Computed values

compound; space group; method; result
Sc6CN2S3; C2/m; r²SCAN; "nearest neighbours (Sc–C) 2.30 Å; nearest neighbours (Sc–N) 2.30 Å; nearest neighbours (Sc–S) 2.61 Å"
K2Hg(SO4)2; R-3m; r²SCAN; "nearest neighbours (S–O) 1.45 Å; nearest neighbours (Hg–O) 2.47 Å; nearest neighbours (K–O) 2.53 Å"
Y6AsP5; C2/m; r²SCAN; "nearest neighbours (Y–P) 2.82 Å; nearest neighbours (Y–As) 2.88 Å"
Lu2CoGa8; P4/mmm; r²SCAN; "nearest neighbours (Co–Ga) 2.44 Å; nearest neighbours (Ga–Ga) 2.55 Å; nearest neighbours (Lu–Ga) 2.92 Å"